First-principles data

## Ru5Rh [Pmm2, No. 25], +1.5% uniaxial strain along [100]
DFT (PBEsol) results
DOS within ~0.4 eV of EF: 0.923 states/eV per atom

## VPt3Se8 [P-3m1, No. 164], -2% uniaxial strain along [1-100]
optB86b-vdW results
total magnetic moment per atom: 0.13 μB per atom

## GaBPAs [P3m1]
DFT (r2SCAN) results
a: 3.583 Å
c-axis lattice parameter: 6.075 Å
mass density: 4.584 g cm⁻³
average distance from each atom to its closest neighbor: 2.161 Å
minimum distance from P to its nearest neighbors: 2.154 Å
d_max from P to its first coordination shell: 2.337 Å

## KTi2TaO6 [P4mm]
DFT (PBE) results
remark: not the ground state
volume per atom: 14.3 A^3/atom